DFT results

wurtzite AlN with Hf on 8.33% of the cation sites and C on 8.33% of the anion sites, stress-free, one quasi-random Al44Hf4C4N44 cell, single domain; DFT (r2SCAN) (remark: the same calculation in r2SCAN+rVV10 missed its lab check); piezoelectric constant d33: 8.2 pm/V; piezoelectric constant d31: -3.0 pm/V; piezoelectric constant d15: -1.8 pm/V; piezoelectric constant d33,f of a clamped film (along c): 6.32 pm/V
amorphous phase of In-Ga-Zn-O with 5:1:6 cation stoichiometry, O atom (of a hydroxyl; neighbours Zn at 1.94 Å (which has 4 O), Zn at 2.22 Å (5 O), In at 2.26 Å (6 O); H at 0.991 Å; 0.99 Å from the defect) at interstitial H (charge +1; as a hydroxyl; nearest metals Zn at 2.2 Å, Zn at 2.3 Å, Zn at 2.4 Å, In at 2.8 Å and In at 2.9 Å); r²SCAN with half a core hole (remark: such values missed their lab check; a learned potential made the glass); shift of the onset of the O K-edge absorption (relative to the same atom without the defect): 1.87 eV; shift of the centroid of the O K-edge absorption (relative to the same atom without the defect): 1.22 eV
gas-phase reaction GeCl3(iPr-amd) → GeCl3 + iPr-amd, iPr-amd: N,N'-diisopropylacetamidinato; PBE0-D3(BJ); shortest Ge-N distance to the leaving ligand in the reactant: 1.910 Å; longest Ge-N distance to the leaving ligand in the reactant: 2.084 Å; total Wiberg-Mayer bond order to the leaving ligand: 1.08; Bader charge on the leaving ligand in the reactant: -0.39 e; electronic dissociation energy to unrelaxed fragments: 397 kJ/mol
polar Pca2₁ Hf₀.₅Zr₀.₅O₂ containing Sc on 6.25% of cation sites together with compensating O-site vacancies on 1.56% of O sites, coherently strained (001) film, +1% biaxial, disorder represented by one Hf₁₅Zr₁₅Sc₂O₆₃ quasirandom cell, single ferroelectric domain, 1-axis long, 3-axis parallel to the fluorite-referenced polarization; DFT (PBEsol) (remark: not checked against measurements); elastic constant C11: 322 GPa; elastic constant C22: 366 GPa; elastic constant C33: 359 GPa; elastic constant C23: 118 GPa; elastic constant C13: 99 GPa; elastic constant C12: 118 GPa
BuSH adsorbed on bare Cu(111), undissociated, 1.14 molecules/nm²; r²SCAN+rVV10; deformation energy of the surface: 0.06 eV; deformation energy of the adsorbate: 0.05 eV; interaction energy of the deformed adsorbate and surface: -1.24 eV; nonlocal dispersion term of the adsorption energy: -0.49 eV
fcc Ir Σ11 (113)[11̄0] symmetric tilt GB with Ag at the boundary, replacing Ir, 1.17 solute atoms per nm²; LAK + Landauer transport (remark: the same calculation in r2SCAN missed its lab check on pure metals' clean boundaries; may not be converged); specific resistance added to the clean boundary's: 0.071 fΩ m²; specific resistance: 0.370 fΩ m²; mean electron reflection probability: 42.5 %; Landauer conductance per area: 1.151 ×10¹⁵ S/m²
scandium trialuminide (Al₃Sc), (221) face, L12 structure, unreconstructed, vicinal to (111), second lowest-energy edge termination in PBEsol at midway chemical potentials, whose least coordinated atom is Al with 7 neighbours, with 0.33 fewer Sc atoms per period than the crystal and its terraces would have; r²SCAN+rVV10 on rescaled PBEsol geometries (remark: not checked against measurements); work function: 4.22 eV
gaseous Co(SiCl3)(CO)3⁺, cation of: tricarbonyl(trichlorosilyl)cobalt; ωB97M-V//ωB97X-D3(BJ); ground-state spin multiplicity: 2
silicon-I, complex formed by substitutional Zn and Cu at an interstitial site, charge 0, spin 1/2, about Cs symmetry, nucleus: Cu with 1 Zn at 2.32 Å and 7 Si at 2.52 to 2.89 Å, part of the defect, 2.53 Å from the atom with the most spin; r²SCAN on HSE06 geometries; net spin on the atom (in its Voronoi cell): 0.056 electrons
rutile titanium dioxide, W-for-Ti substitution, charge +1, spin 1/2, about D2h symmetry, nucleus: O with 3 Ti at 1.94 to 1.96 Å, 5.44 Å from the atom with the most spin, mean of 4 alike; PBEsol on HSE06 geometries; isotropic ¹⁷O hyperfine coupling a: -1.42 MHz; axial ¹⁷O hyperfine coupling b (A∥ = a + 2b): 0.05 MHz; quadrupole coupling eQVzz/h of ¹⁷O: 0.93 MHz; net spin on the atom (in its Voronoi cell): 0.001 electrons
Ru(CF3C(O)CC(CF3)O)(hfac)(CO)2 adsorbed on Ru(0001), hfac: hexafluoroacetylacetonate; rev-vdW-DF2 (remark: this method missed its lab check); formation energy (against Ru(s), CH4(g), H2O(g), HF(g) and H2(g)): 19.35 eV
gas-phase reaction Al(hfac)I2 → Al(hfac)I + I, hfac: hexafluoroacetylacetonate; a collision-limit estimate on ωB97M-V//PBE0-D3(BJ) with Lindemann falloff (remark: not checked against measurements); log10 of an upper bound on the rate constant in s⁻¹ (300 °C, in 100 Pa of N2): -7.8
the gas-phase dissociation ZrCl3(NMe2)⁺ → ZrCl3 + NMe2⁺; ωB97M-V//ωB97X-D3(BJ) (remark: not checked against measurements; a structure keeps a stray imaginary mode; a ground state's spin is unsure; the ion is taken intact, though it has a lower isomer); dissociation energy at 0 K: 4.09 eV
the reaction CH3OH* → CH2OH* + H* on Si-terminated Mo5Si3(110); harmonic transition-state theory on rev-vdW-DF2 (remark: this method missed its lab check on barriers); log10 of the forward rate constant in s⁻¹ (200 °C): 3.7; log10 of the forward rate constant in s⁻¹ (300 °C): 5.2; log10 of the forward rate constant in s⁻¹ (400 °C): 6.3; log10 of the backward rate constant in s⁻¹ (300 °C, per site at unit coverages): 3.1; log10 of the reaction probability per collision from the gas (300 °C): -6.4
Si₂₇C₁₈O₄₅H₅₄ model of porous organosilicate glass (SiCOH) with two methyls for every three silicon atoms, reaction Si-O + NH3 → Si-NH2 + H-O of one molecule with one Si-O bond, one representative site, d(Si–O) = 1.63 Å, ∠Si–O–Si = 137°, attacked Si bound to 4 O, leaving O to 2 Si; rev-vdW-DF2 on r²SCAN+rVV10 geometries (remark: not checked against measurements; the glass is a bond-switching model); energy of the molecule beside the bond before it reacts (relative to the free gas and the empty glass): 0.34 eV
reaction Mo((CH3)3CN)* → Mo* + (CH3)3CN* on Mo(110) precovered with 10.7 O per nm², A = 1.12 nm²; harmonic transition-state theory on RPBE//rev-vdW-DF2 (remark: the layer has a lower arrangement that the search missed; the layer rearranges into a higher form than its reference, and a lower one may exist; no saddle, and the path may rise further); log10 of the backward rate constant in s⁻¹ (300 °C, per site at unit coverages): 3.3